Calculated properties

Task: estimate the PBE result for the D023-Ga3Zr (1 0 0) surface [I4/mmm] (4.0-Å-thick slab).
Answer: surface formation energy 1.26 J/m2